First-principles data

| crystal | space group | system | theory | remark | result | experimental value |
|---|---|---|---|---|---|---|
| Rb₂LiSbF₆ | Fm-3m, no. 225 | - | MS2 | - | calculated smallest direct gap 4.544 eV | - |
| Hf₃ZrO₈ (hafnium zirconium oxide) | Amm2, no. 38 | (001) in-plane biaxial strain of +2% | HSE06 | - | calculated smallest direct gap 5.795 eV | - |
| KBrF6 | R-3m | - | RS-DDH | - | calculated smallest direct gap 7.095 eV | - |
| InGaSSe | Pmn2₁, no. 31 | (001) in-plane biaxial strain of -2% | GW (G0W0 from PBEsol) | - | calculated smallest direct gap 2.417 eV | - |
| TlSrF₃ (thallium strontium fluoride) | Pm-3m, no. 221 | lattice parameters set to TlYbF₃ values | HSE06 | - | calculated smallest direct gap 5.695 eV; median energy of the optical transitions 9.981 eV | - |
| In2PAs | Pm | +0.5% biaxial strain in the (100) plane | GGA-PBEsol | doubtful: the gap is so narrow that the bands may be crossed or inverted | calculated smallest direct gap 0.027 eV | - |
| Ag2Zn2AlGaSe6 | P1 | -4.5% uniaxial strain along [010], other dimensions held | GGA-PBEsol | - | calculated smallest direct gap 0.441 eV | - |
| GeSeTe | P1 | - | LDA | doubtful: the gap is so narrow that the bands may be crossed or inverted | calculated smallest direct gap 0.109 eV | - |
| Ga₇AlTeSe₇ | P3m1, no. 156 | - | PBEsol+D3 | - | calculated smallest direct gap 0.665 eV | - |
| 4H-GeC | - | -1.5% [0001] uniaxial strain | RS-DDH | - | calculated smallest direct gap 4.009 eV | - |
| TeSe₃O | P1, no. 1 | (001) in-plane biaxial strain of +3% | DD-r2SCANH | - | calculated smallest direct gap 1.920 eV | - |
| C9H11ClN2O | P-1 | at 1.5 GPa | HSE06+D3 | - | calculated smallest direct gap 3.631 eV | - |
| TiSnZrS₃Se₃ | R3, no. 146 | - | TPSS | doubtful: the gap is so narrow that the bands may be crossed or inverted | calculated smallest direct gap 0.611 eV | - |
| MoCo2PtSi5 | Cm | - | HSE06 | doubtful | calculated smallest direct gap 0.672 eV | - |
| CuPN₂ | I-42d, no. 122 | - | QSGW | - | calculated smallest direct gap 4.306 eV | - |
| K₂SrCd₂Te₄ (potassium strontium cadmium telluride) | C2/m, no. 12 | (010) in-plane biaxial strain of -2.4% | HSE06 | - | calculated smallest direct gap 1.964 eV; energy relative to the unstrained cell 5.399 meV/atom; mean in-plane stress, positive in tension -0.946 GPa | - |
| Ga₄BP₅ | R3m, no. 160 | at 3 gigapascals | r2SCAN+D3(BJ) | - | calculated smallest direct gap 1.029 eV | - |
| orthorhombic ZnSiN₂ | - | shear strain of +3% between the [001] and [100] directions | HSEsol | - | calculated smallest direct gap 5.089 eV | - |
| Ag₂InF₅ (silver indium fluoride) | Cmcm, no. 63 | - | M06 | - | calculated smallest direct gap 3.578 eV | - |
| GeC₂N₂Se₂ | P-1, no. 2 | - | HSE06 | - | calculated smallest direct gap 2.707 eV | - |
| Sr₃In₃Ge₂NbO₁₄ | P321, no. 150 | - | HSE06 | - | calculated smallest direct gap 4.412 eV | - |
| HfTiN2O | I4mm | - | r²SCAN | - | calculated smallest direct gap 1.786 eV | - |
| BeCd₃Te₄ (beryllium cadmium telluride) | I-42m, no. 121 | shear strain of +2.25% between the [100] and [001] directions | HSE06 | - | calculated smallest direct gap 1.961 eV; energy relative to the unstrained cell 1.280 meV/atom; shear stress 0.573 GPa | - |
| Bi2S3 | P31c | -0.8% biaxial strain in the (0001) plane | GLLB-SC | - | calculated smallest direct gap 2.248 eV | Bi2S3 (Pnma): smallest direct gap = 1.7 eV (electrodeposited film) |